hybrid DFT (HSE06) predicts that Mg on Hf's site next to a vacancy of O in HfO2 in Pca21 (charge -1, spin 1/2, on the O site with 3 Hf at a mean 2.10 Å, about C1 symmetry, nucleus: Hf with 6 O at 2.01 to 2.23 Å, 3.56 Å from the atom with the most spin) (remark: hardly checked against measurements for such a metal; the electron may be partly the host's own; the orbital term is left out, and may be large; the isotropic part lacks core polarization) has an A_iso(¹⁷⁷Hf) of 101 MHz and an axial part (A∥ − A_iso)/2 of the ¹⁷⁷Hf hyperfine tensor of 10.5 MHz. harmonic transition-state theory on r2SCAN+rVV10//rev-vdW-DF2 predicts that HCOOH* → CHOH* + O* on Ru(0001) precovered with 1.3 dmbd nm⁻² (1.59 nm² cell, dmbd: 2,3-dimethylbutadiene) (remark: the same calculation in rev-vdW-DF2 missed its lab check on clean surfaces' barriers; an adsorbed state may be short-lived) has a log10 kb (s⁻¹ per site, unit coverages) at 300 °C of 0.9. PBEsol on rescaled r2SCAN geometries predicts that P diffusing interstitially in orthorhombic ZrSi2 (zirconium disilicide) in Cmcm, no. 63 (stable configuration: substitutional P on the Si sublattice plus the ejected Si atom) (remark: not checked against measurements; a lower path may have been missed) has an energy barrier to diffusion parallel to the (010) plane uncorrected for zero-point vibrations of 1.07 eV and an Em in the (010) plane (incl. r2SCAN ZPE) of 1.05 eV. TASK gives Ga-on-As substitution close to the interface of a pseudomorphic In0.5Ga0.5As layer on InP(001) (1.0 Å into In0.5Ga0.5As from interface no. 1, site having 1 Ga and 3 In atoms as bonding partners) (remark: one site in one model; one charge is only metastable; not converged with the cell's size; the same calculation in HSE06 missed its lab check) a defect transition level (+2/+1) above EV of In0.5Ga0.5As of -0.45 eV and a defect transition level (+1/0) above EV of In0.5Ga0.5As of -0.21 eV. harmonic transition-state theory on rev-vdW-DF2 predicts that the reaction HCOOH* → HCO* + OH* on Mo(321) precovered with 2.4 (Cp) per nm² (1.67 nm² cell) (remark: this method missed its lab check on clean surfaces' barriers; the layer has a lower arrangement that the search missed) has a lg(k_fwd/s⁻¹) at 200 °C of 12.0, a lg(k_fwd/s⁻¹) at 300 °C of 12.2 and a lg(k_fwd/s⁻¹) at 400 °C of 12.4. RPBE//r2SCAN+rVV10 gives the reaction Ga* + 3 F* + SiBr4(g) → Ga vacancy + GaF2Br(g) + SiFBr3(g) at a top Ga atom (originally bonded to 5 F) on fivefold site of GaF3(01-12) (simulation cell with a 2.01 nm² cross-section parallel to the surface) (remark: r2SCAN+rVV10 missed its lab check on which materials etch) an overall reaction energy, normalized per atom removed of 1.27 eV. PBE0-D3(BJ)/SMD//B3LYP-D4 gives the aqueous cleavage of the Mo-N bond of MoO2(OH)-NHMoO2OH (a cluster model of the oxidised surface of a nitride of Mo) by F⁻ (3 further explicit waters, etchant at 1 mol/L, a path on which the metal first binds the new group) (remark: this method missed its lab check; the metal has fewer neighbors than in many solids, so may react far more easily than its film; the metal may hold too few waters; ωB97M-V's barriers on metals are below measured ones; forms with a further bridge, which can be much lower, were left out) a Gibbs free energy of activation ΔG‡ at 25 °C for the greatest climb from the reactants or any previously reached minimum of 8.4 kJ/mol and a lg(k/s⁻¹) per bond from Eyring theory at 25 °C and c(etchant) = 1 mol/L of 11.3. ωB97X-D3(BJ) predicts that the abstraction reaction Si(OCH3)4 + Cl → Si(OCH2)(OCH3)3 + HCl in the gas phase has a length of the new chlorine–hydrogen bond in the second reaction product of 1.28 angstrom, a BO_Mayer(Cl–H) of the new bond in product 2 of 0.99 and a Hirshfeld charge on Cl in the second product of -0.13 e. LAK ΔSCF on r2SCAN geometries predicts that a Ti atom (bonded to 1 H at 1.96 Å, 2 C at 2.07 Å and 2 Al at 2.86 to 2.99 Å; bonded to the added H; 2.2 Å into the electrode from the electrode's other outer plane) at interstitial H (4.0 Å into the electrode from the electrode's outer plane) in a stack of amorphous HfO2 between Ti3AlC(001) electrodes (remark: atoms' shifts narrowly missed their lab check; one small model of the interface; the stack's own moments are left out) has a defect-induced shift in the Ti 2p binding energy of the same atom of -0.05 eV. r2SCAN on r2SCAN+rVV10 geometries gives an isolated slab with 8 metal-atom layers built from bulk P42/nmc Hf0.5Zr0.5O2 in the (112) orientation (indices based on a 3.6 × 3.6 × 5.2 Å unit cell, alternating Hf/Zr layers, 1 substitution(s) of 2 Cl for one O per 37 Å² on each side) (remark: not checked against measurements; it may have no barrier to the lower form; rough, as the bare film leaves this phase; only metastable) a reaction energy ΔEr of the pristine film with HCl, releasing H2O, per O replaced by 2 Cl (negative if favourable) of -2.278 eV. harmonic transition-state theory on rev-vdW-DF2 predicts that the reaction Al(Me-amd)Cl* → Al(Me-amd)* + Cl* on Al/Cu-terminated η2-CuAl(001) (axes b < c < a) (Me-amd: N,N'-dimethylacetamidinate) (remark: this method missed its lab check on barriers) has a lg(k_fwd/s⁻¹) at 200 °C of 1.9, a lg(k_fwd/s⁻¹) at 300 °C of 4.2, a lg(k_fwd/s⁻¹) at 400 °C of 5.8 and a log10 kb (s⁻¹ per site, unit coverages) at 300 °C of 10.3. ωB97M-V/SMD//B3LYP-D4 gives Ge–Si bond cleavage in Ge(OH)F2-SiH3 (a cluster model of SiGe) by HF in aqueous solution (3 additional explicit water molecules, 1 M etchant, associative mechanism) (remark: this method missed its lab check) a relative electronic energy of the pre-reactive complex (separated reactants set to zero) of -29.2 kJ/mol, a ΔEel(separated reactants → TS1, Ge–F formation + H transfer) of -31.1 kJ/mol, an electronic energy ΔE of the addition intermediate referenced to the free reactants of -49.8 kJ/mol, an E_elec(TS2, Ge–Si breaking and H transfer) − E_elec(separated reactants) of 142.8 kJ/mol and an electronic energy of the post-reaction complex with respect to the separated reactants of -54.2 kJ/mol. r2SCAN+rVV10 predicts that m-phase ZrO2 (P21/c) containing silicon at 6.25% and titanium at 6.25% of all cations (0 GPa, Zr28Si2Ti2O64 quasirandom supercell, single configuration) (remark: the monoclinic phase is strongly distorted) has an average QTAIM atomic charge of Zr of 2.69 e. DFT (r2SCAN) predicts that interstitial H near the interface of amorphous La2O3 on amorphous SiO2 (2.8 Å into the amorphous La2O3 from interface 1, bonded to 1 La + 1 O at charge +1, bonded to 4 La at charge -1, Fermi level at the VBM of amorphous La2O3, against H2 molecules) (remark: one site in one model; not converged with the cell's size; its depth differs with its charge; not checked against measurements) has a formation energy (q = -1) of 2.48 eV. LAK on r2SCAN geometries predicts that a Ga atom (bonded to 4 O; 2.36 Å from the defect) at an O vacancy holding one H (charge +1; as H on metal; the missing O was bonded to 2 Ga and 1 Zn; nearest metals Zn at 1.9 Å, Ga at 2.0 Å, Ga at 2.4 Å, Zn at 3.2 Å and Ga at 3.3 Å) in amorphous GaZnO_x (Ga/Zn = 1/2) (remark: such values missed their lab check; a learned potential made the glass) has a ⁷¹Ga quadrupolar coupling constant C_Q of 24.4 MHz. optB88-vdW on rev-vdW-DF2 geometries predicts that an ordered monolayer of the carboxylic acid C12H24O3 (R-COOH → RCOO* + ½ H2, R = 11-hydroxyundecyl) on clean iridium (111) surface (surface density 3.93 molecules per nm², 1 in each cell) (remark: this kind of calculation missed its lab check; such changes were mostly too negative; noisy by about 0.05 eV) has a Φ_coated − Φ_uncoated of -3.07 eV. ωB97M-V/SMD//B3LYP-D4 predicts that the initial TS of water-driven Si–N bond breaking in Si(NH2)3–NH2 (silicon nitride cluster model) in aqueous solution (6 further explicit waters, in pure water, associative path; at this point: Si-O forms) has a Wiberg bond order between the central Si and the leaving N of 0.80, an intrinsic atomic orbital partial charge on the central silicon atom of 1.75 e, an IAO charge q(N) of the leaving atom of -1.00 e and a WBI of the forming Si–O bond of 0.14. ωB97X-D3(BJ) predicts that gaseous Mn(HCOO)Cp has a μ of 0.43 D. hybrid DFT (HSE06) gives a Ga dangling bond (backed by three N) near the interface of Al2SiO5 on GaN(0001) (0.9 Å into the GaN from interface 1, the Ga face, (0001), of GaN against Al2SiO5, total charge 0, reaction: among the atoms of Ga• + H2, a step that breaks H-H and forms Ga-H) (remark: one path at one site in one model; the end was held apart, and is no minimum; not checked against measurements) a reaction energy, ΔE of 0.43 eV. r2SCAN+rVV10 on rescaled rev-vdW-DF2 geometries gives outward O diffusion at the Ni-terminated (100) surface of δ-Ni2Si (lattice parameters b < a < c, 1.9 O atoms per nm², most stable site 2.15–4.3 Å deep → most stable site 0–2.15 Å deep) (remark: not checked against measurements; a lower route may have been missed; not the effective barrier, as the route passes a lower minimum that would trap the atom) an energy of the saddle point relative to the starting site, without zero-point energy of 1.27 eV. PBEsol ΔSCF on r2SCAN geometries predicts that the Zn–Al complex (Zn_In–Al_In) in c-indium sesquioxide (charge -1, on the In site with 6 O at 2.18 Å and the In site with 6 O at 2.13 to 2.23 Å, atom: Al with 6 O at 1.92 to 2.03 Å, part of the defect) (remark: such values missed their lab check, which had only other elements) has an Al 2p core-level binding energy shift relative to substitutional Al on the In site in charge state 0 of -0.48 eV. ωB97X-D3(BJ) predicts that the reactant complex of the gas-phase abstraction Ru(C2H5)Cp(CO)2 + Br → Ru(CH3CH)Cp(CO)2 + HBr (doublet state) has a ΔS(298 K, 1 bar) relative to separated reactants of -125.2 J/(mol K), an additional inter-reactant Ru–Br bond distance of 2.92 angstrom, a Mayer bond order (MBO) of the additional Ru–Br bond linking the reactants of 0.55, a net Hirshfeld charge on the first reactant moiety of 0.34 e and a net unpaired spin population on the atoms from the first reactant of 0.59. DFT (r2SCAN) gives a free-standing 1.83 nm thick (100) film of tetragonal TaP (tantalum phosphide) in I4_1md, no. 109 (11-atomic-layer-thick film) (remark: magnetic here, unlike the bulk, perhaps spuriously) a geometry-optimised interlayer separation (layers 1 and 2 from the top) of 1.580 angstrom, a geometry-optimised interlayer separation (layers 2 and 3 from the top) of 1.694 angstrom and a geometry-optimised interlayer separation (layers 3 and 4 from the top) of 1.658 angstrom. r2SCAN+rVV10 gives polar Pca2₁ Hf0.25Zr0.75O2 containing Sc on 12.5% of cation sites together with compensating O-site vacancies on 3.12% of O sites (at zero stress, one Zr21Hf7Sc4O62 SQS realization, spatially uniform switching, roles of polar and spacer layers exchanged) a mean anion travel with respect to the cation sublattice of 0.438 angstrom and an effective charge per anion over the polarisation reversal path of -1.97 e.